crystal  case  method  remark  ΔE of reaction with adsorbates at infinite separation [eV]
elementary step NH2NH* + * → NH2N* + H* on Ir(100)  -  optB88-vdW//rev-vdW-DF2  not checked against measurements  -0.09
Si2H6* dissociation to 2 SiH3* on Mo3Si(110) (Si-terminated) with a preadsorbed N(CH3)2 coverage of 3.7 nm⁻²  simulation cell of 1.35 nm² in the surface plane  r²SCAN+rVV10//rev-vdW-DF2  not checked against measurements; the layer rearranges into a higher form than its reference, and a lower one may exist; an adsorbate has partly split; an adsorbed state may be short-lived; the search may have missed a lower arrangement of the layer  0.13